crystal & symmetry & case & theory & remark & result \\
\hline
NbS₂Se₂Sn & C2/m & sheet, 1-layer-thick film & SCAN+rVV10 & - & cleavage energy 0.3 J/m² \\
ZrInTe & P4/nmm & - & r²SCAN & - & lattice constant a 4.035 Å; lattice constant c 8.967 Å \\
Al₃Ca₂Ga₄Zn & P4̄m2 & neutral Ca vacancy, 30-atom host supercell & GGA-PBEsol & - & density of states within about 0.4 eV of the Fermi level 0.258 states/eV per atom \\
CdHgSeTe & Cm & - & GGA-PBEsol & - & bulk modulus 46 GPa \\
(1 0 0) Cl₃FrTl₂ surface & I4/mmm & 4.7 Å thick layer & r²SCAN+SOC & - & electron affinity 1.9 eV \\
MgTi4InN2 & P-6m2 & (11-20) surface, 7.6 Å film & r²SCAN+D3(BJ)-ATM & - & work function 3.5 eV \\
Heusler Co₂HfSn & - & substitutional Pd on the Co site, substitution level 1/16 & GGA-PBEsol & - & lattice constant a 6.196 Å; mean distance from the doped site to its 8 nearest neighbours 2.728 Å; change in volume per atom 1.167 % \\
Pt₈Ta & I4/mmm & - & TM & - & volume 15 Å³ per atom \\
(0 1 0) Cl₂FRb surface & Cm & 11.5 Å thick layer & DFT-LDA & - & calculated band gap 2.6 eV \\
Al₃ScZr₁₂ & P4/mmm & neutral Al-on-Zr antisite defect (site 2 of 5), 32-atom host supercell & GGA-PBEsol & - & density of states within about 0.4 eV of the Fermi level 1.018 states/eV per atom \\
(0 1 0) Bi₃ScSe₆ surface & P2₁/m & 8.0 Å thick layer & HSE & - & calculated band gap 1.5 eV \\
(112̄0) AuInSn₂ surface & R3m & 4.3 Å thick layer & rMS-RPBEl & doubtful & density of states within about 0.2 eV of the Fermi level 0.498 states/eV per atom \\
AsITe & C2/m & neutral As vacancy, 36-site supercell, all Δμ = 0 relative to the elemental phases & HSE06+D3(BJ) & doubtful: it includes the strain energy of another functional's geometry & defect formation energy 1.7 eV \\
Cu2BSe3 & Cmc21 & (100) surface, 16.4 Å film & GGA-PBEsol & - & density of states within about 0.2 eV of the Fermi level 0.613 states/eV per atom \\
Ga2Al3P5 & Cm & - & DD-r²SCANH & - & calculated band gap 2.4 eV \\
(0 0 1) AuCu₂ surface & I4₁/amd & 23.0 Å thick layer & HISS & - & calculated band gap 0.0 eV \\
(112̄0) AsOYZn surface & R3̄m & 7.8 Å thick layer & SOGGA & - & electron affinity 3.0 eV \\
AuPd₅Sr₈ & I4̄ & substitutional Ag on the Pd site (site 1 of 2), dopant: Ag, 10% & r²SCAN & - & density of states within about 0.4 eV of the Fermi level 0.489 states/eV per atom \\
Al₂C₂MnMo₃ & P3m1 & - & PET-OMat-S (machine-learned potential) & - & energy of formation -0.2 eV per atom \\
Br₂Cl₄K₂Zr & I4/m & - & r²SCAN & - & volume 30 Å³ per atom \\
PbClBr & Pnma & (110) surface, 3.9 Å film & BLYP & - & calculated smallest direct gap 3.221 eV \\
Pd₂ScSn & - & (10-10) film, thickness t ≈ 12 Å (ordered-cell indices), Ag substitution at the outermost Pd sites & r²SCAN & - & density of states within about 0.2 eV of the Fermi level 0.565 states/eV per atom \\
Cd₅Se₆Te₂Zn₃ & R3m & substitutional Cu on the Zn site (site 1 of 3), substitution level 1/9 & HSE & doubtful: it includes the strain energy of another functional's geometry & substitution energy 1.5 eV \\
Al₃As₃InSb & P1 & - & PET-OMat-S (machine-learned potential) & - & energy of formation -0.3 eV per atom \\
Cd₂K₂STe₂ & C2/m & - & DD-r²SCANH & - & calculated widest gap near the Fermi level 2.980 eV; calculated gap between filled and empty levels 2.980 eV \\
AlMo & Fd3̄m & - & GGA-PBEsol & - & density of states within about 0.2 eV of the Fermi level 0.279 states/eV per atom \\
GeP₂Zr₄ & P2₁/m & neutral interstitial H atom, 28-atom host supercell & GGA-PBEsol & - & density of states within about 0.4 eV of the Fermi level 0.454 states/eV per atom \\
Ba2SrCaO4 & P2/m & neutral Ba vacancy (site 1 of 2), 32-atom cell, from the pure elements & MACE-MPA-0+D3(BJ) (machine-learned potential) & - & defect formation energy 4.9 eV \\
O₈Pb₅Sr₃ & Cm & - & rev-vdW-DF2 & doubtful: the cell and its end members may not have kept one structure & energy of mixing from PbO and SrO in the Pbcm structure 24.45 meV/atom \\
Li₅PS & P4/mmm & substitutional C on the P site, substitution level 1/8 & r²SCAN & - & lattice constant a 4.032 Å; lattice constant c 5.978 Å; mean distance from the doped site to its 12 nearest neighbours 2.577 Å; change in volume per atom -1.739 % \\
Ta2NbWRu2 & Cmmm & (100) surface, 6.7 Å film & GGA-PBEsol & - & work function 4.7 eV \\
Cr₂Pd₉Sb & P4/mmm & neutral Sb-on-Pd antisite defect (site 1 of 4), 24-atom host supercell & GGA-PBEsol & doubtful & net spin moment of the cell 12.19 μB \\